With PBEsol, we obtain for Cs$_{4}$Cu$_{3}$NiAs$_{4}$ (space group P1, no. 1) a net spin moment of 0.03 μB/atom. With HSE06, we obtain for the (001) surface of ScSi (space group Pnma) (5.3 Å film) a DOS within ~0.2 eV of E$_{F}$ of 0.665 states/eV per atom.